Task: estimate the r2SCAN result for WAs2 (C2/m) (+2.4% biaxial strain in the (001) plane, other dimensions held).
Answer: mean nearest-neighbour distance 2.590 Å, minimum distance from As to its nearest neighbors 2.508 Å and distance from As to its farthest first-shell neighbor 3.028 Å

Task: estimate the PET-OMat-S (machine-learned potential) result for K3AuSn4 (Pmmn) (at 2 GPa).
Answer: average volume per atom 33.6 Å³ per atom

Task: estimate the rMS-RPBEl result for Ir4In3Sn3 (P2/m).
Answer: calculated bandgap 0.00 eV

Q: What does PBEsol give for Ga2CO (R-3m)?
A: The formation enthalpy is -0.41 eV atom⁻¹.

Task: estimate the HSE06 result for RbNiO6I (P312) (at 4.5 GPa).
Answer: average volume per atom 14.2 Å³ per atom

Task: estimate the rev-vdW-DF2 result for Ga3Al5N8 (Pm) (Pm order with 58% unlike pairs) (remark: doubtful: it includes the strain energy of another functional's geometry).
Answer: energy relative to the Pm ordering with 50% unlike pairs -1.917 meV per atom

Task: estimate the HSE06+D3 result for C7H8N4S (P21) (-3% biaxial strain in the (001) plane, other dimensions held).
Answer: mean nearest-neighbour distance 1.187 Å, minimum distance from H to its nearest neighbors 1.025 Å and distance from H to its farthest first-shell neighbor 1.092 Å

Q: What does PBEsol give for RhPtAgAl (F-43m)?
A: The electronic density of states near the Fermi level (within about 0.2 eV) is 0.645 states/eV per atom and the avg. Fermi velocity v_F is 4.096 10⁵ m/s.